{"compound": "an extra H atom in amorphous Pd78Cu6Si16", "system": "mean over cells, without zero-point energy", "method": "r²SCAN", "remark": "this method missed its lab check on diffusion barriers; a lowest site has an imaginary mode, so a lower one may exist; for H in metallic glasses such barriers are mostly above the measured ones; a learned potential made the glass", "activation energy for diffusion Qd [eV]": 0.30}
{"compound": "additional O atom in a-Ta4N5", "system": "in one cell, at the highest saddle of the easiest endless path, with nearby atoms Ta 1.96, Ta 2.05, Ta 2.11, N 2.15 Å away, without zero-point energy", "method": "r²SCAN", "remark": "not checked against measurements; a most stable site has a host atom moved to another place, and a lower one may have been missed; for H in metallic glasses such barriers are mostly above the measured ones; a learned potential made the glass", "activation energy for diffusion Qd [eV]": 3.25}
{"compound": "additional O atom in a-Ta75Si25", "system": "averaged over cells, excluding ZPE", "method": "RPBE on rescaled r2SCAN geometries", "remark": "not checked against measurements; the glass itself settled at a site, which makes this unsure; for H in metallic glasses such barriers are mostly above the measured ones; a learned potential made the glass", "activation energy for diffusion Qd [eV]": 1.81}
{"compound": "an extra F atom in amorphous Ta2N", "system": "in one cell, at the highest saddle of the easiest endless path, with nearby atoms Ta 2.08, Ta 2.10, Ta 2.12, N 2.38, Ta 2.54 Å away, without zero-point energy", "method": "RPBE on rescaled r2SCAN geometries", "remark": "not checked against measurements; a most stable site has a host atom moved to another place, and a lower one may have been missed; for H in metallic glasses such barriers are mostly above the measured ones; a learned potential made the glass", "activation energy for diffusion Qd [eV]": 2.71}
{"compound": "additional Cl atom in a-Ti35Si22N43", "system": "in one cell, at the highest saddle of the easiest endless path, with nearby atoms Si 2.52, Ti 2.54, N 2.60, Si 2.61, Ti 2.61, Ti 2.62, N 2.64, N 2.81, N 2.87, Ti 3.02 Å away, without zero-point energy", "method": "PBEsol on rescaled r2SCAN geometries", "remark": "not checked against measurements; the glass itself settled at a site, which makes this unsure; a most stable site has a host atom moved to another place, and a lower one may have been missed; the chain of hops may not join up in DFT; for H in metallic glasses such barriers are mostly above the measured ones; a learned potential made the glass", "activation energy for diffusion Qd [eV]": 2.55}
{"compound": "an extra N atom in amorphous TiSi", "system": "mean over cells, without zero-point energy", "method": "RPBE on rescaled r2SCAN geometries", "remark": "not checked against measurements; a site's energy may be too low, if the glass itself settled; for H in metallic glasses such barriers are mostly above the measured ones; a learned potential made the glass", "activation energy for diffusion Qd [eV]": 2.13}
{"compound": "additional O atom in a-TiN", "system": "averaged over cells, excluding ZPE", "method": "PBEsol on rescaled r2SCAN geometries", "remark": "not checked against measurements; a most stable site has a host atom moved to another place, and a lower one may have been missed; leaves out a cell with no converged saddle; for H in metallic glasses such barriers are mostly above the measured ones; a learned potential made the glass", "activation energy for diffusion Qd [eV]": 3.39}
{"compound": "additional O atom in a-Ta2N", "system": "saddle point that sets the percolation threshold energy in one cell, nearby Ta at 1.95, 2.00 and 2.00 Å, not ZPE-corrected", "method": "RPBE on rescaled r2SCAN geometries", "remark": "not checked against measurements; the glass itself settled at a site, which makes this unsure; a most stable site has a host atom moved to another place, and a lower one may have been missed; for H in metallic glasses such barriers are mostly above the measured ones; a learned potential made the glass", "activation energy for diffusion Qd [eV]": 2.03}
{"compound": "an extra Cl atom in amorphous Ti37Al27C36", "system": "mean over cells, without zero-point energy", "method": "PBEsol on rescaled r2SCAN geometries", "remark": "not checked against measurements; a site's energy may be too low, if the glass itself settled; a most stable site has a host atom moved to another place, and a lower one may have been missed; for H in metallic glasses such barriers are mostly above the measured ones; a learned potential made the glass", "activation energy for diffusion Qd [eV]": 2.38}
{"compound": "additional N atom in a-MoN", "system": "averaged over cells, excluding ZPE", "method": "r²SCAN", "remark": "not checked against measurements; the glass itself settled at a saddle, which makes this unsure; a most stable site has a host atom moved to another place, and a lower one may have been missed; one hop may have a higher saddle; the chain of hops may not join up in DFT; leaves out a cell with no converged saddle; exchange with the host's own atoms wasn't searched, and may be easier; for H in metallic glasses such barriers are mostly above the measured ones; a learned potential made the glass", "activation energy for diffusion Qd [eV]": 2.50}
{"compound": "additional O atom in a-Ta50Si20N30", "system": "saddle point that sets the percolation threshold energy in one cell, nearby Ta at 1.96, 1.96 and 1.97 Å, not ZPE-corrected", "method": "RPBE on rescaled r2SCAN geometries", "remark": "not checked against measurements; the glass itself settled at a site, which makes this unsure; for H in metallic glasses such barriers are mostly above the measured ones; a learned potential made the glass", "activation energy for diffusion Qd [eV]": 2.13}
{"compound": "an extra F atom in amorphous Ti35Al15N50", "system": "mean over cells, without zero-point energy", "method": "RPBE on rescaled r2SCAN geometries", "remark": "not checked against measurements; the glass itself settled at a saddle, which makes this unsure; a most stable site has a host atom moved to another place, and a lower one may have been missed; for H in metallic glasses such barriers are mostly above the measured ones; a learned potential made the glass", "activation energy for diffusion Qd [eV]": 2.59}